Computed values

## peroxide O-O dimer (self-trapped holes, defect charge +2) in amorphous In-Ga-O (2:1 In:Ga), on atoms within a few Å of an O site at the top of the valence band, originally bonded to In at 2.06 Å, In at 2.10 Å, In at 2.28 Å
HSE06 results
remark: a learned potential made the glass; not checked against measurements, and a related check on crystals missed; one site in one model
E_CBM - E(0/2+): 1.32 eV
E(0/2+) - E_VBM: 1.07 eV

## F on O's site in amorphous Ga-Zn oxide (Ga:Zn = 1:5), at an O site originally bonded to Ga at 1.82 Å, Zn at 1.94 Å, Zn at 2.07 Å, Zn at 2.11 Å
HSE06 (relaxed in HSE06) results
remark: a learned potential made the glass; not checked against measurements; one site in one model; the ion has left its site, so it's more like an interstitial near a neutral vacancy
E_CBM - E(-/+): -0.54 eV

## fluorine incorporated in place of oxygen in an amorphous oxide of In, Ga and Zn in the atomic ratio 1:1:2, at an O site originally bonded to Zn at 1.97 Å, In at 2.12 Å, In at 2.17 Å, In at 2.30 Å
DD-PBE0 results
remark: a learned potential made the glass; not checked against measurements; one site in one model; includes a lasting rearrangement of the glass
E_CBM - E(-/+): 0.27 eV

## interstitial O in loosely packed, low-density amorphous InGaZnO4 (4.75 g/cm³), at a site where it rests at charge 0 as a peroxide ion, with O bonded to Zn at 2.01 Å, In at 2.25 Å, and O bonded to Ga at 1.90 Å, In at 2.27 Å
r²SCAN results
remark: a learned potential made the glass; not checked against measurements, and a related check on crystals missed; a single hole may be bound too weakly; one site in one model; includes a lasting rearrangement of the glass; a lower form of another sort isn't counted
E_CBM - E(-/0): 0.65 eV
E_CBM - E(2-/-): 1.07 eV
E(-/0) - E_VBM: 0.83 eV
E(2-/-) - E_VBM: 0.41 eV

## interstitial H in amorphous In-Ga-O with an In/Ga atomic ratio of 3/1, 180-atom sample no. 5
HSE06 results
remark: a learned potential made the glass; not checked against measurements; the RPA puts such levels lower in energy
(+1/-1) transition level below the conduction band minimum (most stable site for each charge state, hydride only for charge -1): -1.27 eV
(+1/-1) charge transition level below the conduction band minimum, between the most stable site of each charge state: -0.84 eV

## N_O in amorphous Ga-Zn oxide (Ga:Zn = 1:2), at an O site originally bonded to Ga at 1.85 Å, Zn at 1.97 Å, Zn at 2.02 Å, Zn at 2.12 Å
DD-PBE0 results
remark: a learned potential made the glass; not checked against measurements, and a related check on crystals missed; one site in one model
E_CBM - E(-/+): 1.69 eV
E(-/+) - E_VBM: 2.29 eV

## interstitial O2 molecule in In2O3 (amorphous), at a site beside a void where it rests at charge 0 as a triplet O2 molecule, with O bonded to In at 2.62 Å, In at 2.64 Å, and O bonded to no metal
HSE06 (relaxed in HSE06) results
remark: a learned potential made the glass; not checked against measurements, and a related check on crystals missed; one site in one model
E_CBM - E(2-/0): 0.24 eV
E_CBM - E(-/0): 0.44 eV
E_CBM - E(2-/-): 0.03 eV

## interstitially incorporated O2 molecule in amorphous indium-gallium oxide (In:Ga molar ratio of 1:1), at a site beside a void where it rests at charge 0 as a triplet O2 molecule, with O bonded to no metal, and O bonded to no metal
DD-PBE0 results
remark: a learned potential made the glass; not checked against measurements, and a related check on crystals missed; one site in one model
E_CBM - E(2-/0): 0.93 eV
E_CBM - E(-/0): 0.95 eV
E_CBM - E(2-/-): 0.90 eV

## a-In-Ga-Zn-O (In:Ga:Zn = 4:1:1) containing an O_i defect, at a site where it rests at charge 0 as a peroxide ion, with O bonded to In at 2.32 Å, In at 2.35 Å, Zn at 2.49 Å, and O bonded to In at 2.24 Å, In at 2.27 Å, In at 2.62 Å
DD-PBE0 results
remark: a learned potential made the glass; not checked against measurements, and a related check on crystals missed; a single hole may be bound too weakly; one site in one model; includes a lasting rearrangement of the glass
E_CBM - E(-/0): 0.45 eV
E_CBM - E(2-/-): 1.37 eV
E(-/0) - E_VBM: 2.59 eV
E(2-/-) - E_VBM: 1.67 eV

## interstitial O in amorphous In-Ga-O with an In/Ga atomic ratio of 1/2, at a site where it rests at charge 0 as a peroxide ion, with O bonded to Ga at 2.01 Å, Ga at 2.10 Å, In at 2.45 Å, and O bonded to Ga at 1.94 Å, In at 2.33 Å
DD-PBE0 results
remark: a learned potential made the glass; not checked against measurements, and a related check on crystals missed; a single hole may be bound too weakly; one site in one model
E_CBM - E(-/0): 1.07 eV
E_CBM - E(2-/-): 2.13 eV
E(-/0) - E_VBM: 2.93 eV
E(2-/-) - E_VBM: 1.87 eV

## oxygen vacancy in amorphous In–Ga–Zn–O (In:Ga:Zn = 1:4:1), 174-atom sample no. 3
HISS results
remark: a learned potential made the glass; not checked against measurements
(+2/0) charge transition level below the conduction band minimum, between the most stable site of each charge state: 0.44 eV

## molecular O2 trapped interstitially in an amorphous In/Ga/Zn oxide, In:Ga:Zn = 1:3:6, at a site beside a void where it rests at charge 0 as a triplet O2 molecule, with O bonded to Zn at 2.32 Å, and O bonded to no metal
HSE06 (relaxed in HSE06) results
remark: a learned potential made the glass; not checked against measurements, and a related check on crystals missed; one site in one model; includes a lasting rearrangement of the glass
E_CBM - E(2-/0): 0.96 eV
E_CBM - E(2-/-): 0.74 eV